According to r²SCAN + Boltzmann transport with a constant mean free path, MnP-type IrSi (Pnma) (r2SCAN structure, axes b < a < c) (remark: this method missed its lab check; the lattice has imaginary phonons at 295 K in one or more functionals; so anisotropic that a polycrystal's value can lie far from the mean) has an ordinary weak-field Hall coefficient at 295 K (negative if electron-like) (field along a) of 5.71 ×10⁻¹⁰ m³/C, an ordinary weak-field Hall coefficient at 295 K (negative if electron-like) (field along b) of 6.97 ×10⁻¹⁰ m³/C, an ordinary weak-field Hall coefficient at 295 K (negative if electron-like) (field along c) of 3.83 ×10⁻¹⁰ m³/C and an ordinary weak-field Hall coefficient at 295 K (negative if electron-like) (averaged over directions) of 5.50 ×10⁻¹⁰ m³/C.

At the r²SCAN + SOC + Boltzmann transport with a constant mean free path level, CsCl-type AuZn (r2SCAN-relaxed structure) (remark: the same calculation in r2SCAN missed its lab check; the lattice has imaginary phonons at 295 K in one or more functionals) shows an ordinary weak-field Hall coefficient at 295 K (negative if electron-like) of 0.394 ×10⁻¹⁰ m³/C.